Calculated properties

formula  symmetry  functional  net moment [μB/atom]
Li2NbO3  Immm  r2SCAN meta-GGA  0.00
Mg$_{7}$B  I4/mmm, No. 139  r2SCAN meta-GGA  0.00